Computed values

Crystal & System & Method & Remark & Result \\
\hline
MIM capacitor with TiN(001) electrodes, amorphous HfO2 and amorphous SiO2 dielectrics and 1.7 added O per nm² & N atom (bonded to 6 Ti at 2.07 to 2.12 Å; 3.0 Å from the defect's centre; 2.1 Å into the electrode from the electrode's outer plane against the amorphous HfO2) at an N vacancy (4.2 Å into the electrode from the electrode's outer plane against the amorphous HfO2) in a stack & LAK ΔSCF on r2SCAN geometries & atoms' shifts narrowly missed their lab check; one small model of the interface; the stack has a lower, rebuilt form & N 1s XPS peak position in binding energy (EF = 0, calibrated to one measured peak) 397.27 eV; N 1s core-level shift relative to the mean binding energy inside the defect-free electrode 0.15 eV \\
reaction Co(iPr-dad)2* → Co(CH3CH(CH3)NCHCNCH(CH3)CH3)(iPr-dad)* + H* on Co/Si-terminated CoSi(100) precovered with 0.6 iPr-dad per nm² & 1.56 nm² cell, iPr-dad: 1,4-diisopropyl-1,4-diazabutadiene & harmonic transition-state theory on optB88-vdW//rev-vdW-DF2 & the same calculation in rev-vdW-DF2 missed its lab check on clean surfaces' barriers; any barrier to entering the layer is left out; may be too fast, as any rise to the separated fragments isn't counted & log10 of the reactive sticking probability at 300 °C, assuming no blocking by the layer 0.0 \\
gas-phase oxidative addition Cu(hfac) + CH3OH → CuH(CH3O)(hfac) & hfac: hexafluoroacetylacetonate & PBE0-D3(BJ)//ωB97X-D3(BJ) & the same calculation in ωB97M-V missed its lab check on transition metals' reaction enthalpies; a species has a lower, rearranged form & enthalpy change of the reaction at 298 K 110.5 kJ/mol \\
solid Os3(CO)10ClH & molecular crystal, space group P-1, 2 formula units per primitive cell & rev-vdW-DF2 & - & shortest intermolecular C···C distance 3.45 angstrom; closest approach of osmium and chlorine atoms in different molecules 4.15 angstrom \\
OH-terminated amorphous InGaZnO4 (6.9 OH nm⁻²) & band of the O-C stretch of CH bonded to two C and O (mixed with the C-C stretch of CH3 bonded to C; one mode per cell) at the reacting site after the step O-AlMe(OiPr)* + H2O → O-Al(OH)(OiPr)* + CH4 (earlier: AlMe2(OiPr) monomer binds at O-H and loses Me as CH4), cell covering 1.2 square nanometres & r2SCAN+rVV10 & one small patch, and a learned potential made the glass; the product may have lower forms & mean bond distance of the stretching bonds 1.461 angstrom; Cartesian interatomic force constant along the bond 13.6 eV/Å²; contribution of the assigned motion to the band 51 % \\
gallium mononitride & Mn-on-Ga substitution next to a H interstitial, charge 0, spin 5/2, about C3v symmetry, nucleus: Ga with 4 N at 1.94 to 1.99 Å, 4.46 Å from the atom with the most spin & DD-PBE0 on HSE06 geometries & the isotropic part lacks core polarization & isotropic hf interaction constant a of ⁶⁹Ga 17.8 MHz; anisotropic part (A∥ − a_iso)/2 of the ⁶⁹Ga hyperfine interaction 1.30 MHz \\
In-Ga-Zn oxide (amorphous, 4:1:1 metal atomic ratio) & O atom (bonded to 2 In and 1 Ga at 1.79 to 2.20 Å), undefected host, quenched structure no. 7 & r2SCAN with semicore states & such values missed their lab check; a learned potential made the glass & ¹⁷O quadrupole coupling constant (C_Q) 3.83 MHz \\
the gas-phase dissociative ionization e⁻ + MgCp(OtBu) → Mg(OtBu)⁺ (rearranged) + Cp + 2 e⁻ & - & PBE0-D3(BJ)//ωB97X-D3(BJ) & not checked against measurements & 0 K thermochemical limit for the reaction 10.52 eV \\